First-principles data

r2SCAN meta-GGA gives Lu2ZnSe4 in R-3m a bulk modulus of 62 GPa.

r2SCAN meta-GGA predicts that monoclinic Ge₄Mn₅O₁₈ in C2/m, #12 has a bulk modulus of 232 GPa.

r2SCAN+U predicts that Y2Cu2O5 in Pna21 has a bulk modulus of 130 GPa.

r2SCAN meta-GGA predicts that triclinic BaIrO₄ in P1̄, #2 has a bulk modulus of 66 GPa.

r2SCAN meta-GGA gives triclinic Cu₇S₄ in P1, #1 a bulk modulus of 74 GPa.

DFT (PBEsol) gives Cs3RbLi3Te3 in P4/nmm a bulk modulus of 9 GPa.

r2SCAN meta-GGA predicts that rhombohedral Bi₃CsK₃LaS₈ in R32, #155 has a bulk modulus of 25 GPa.

r2SCAN+U gives monoclinic Fe₂O₅Y in P2₁/c, #14 a bulk modulus of 167 GPa.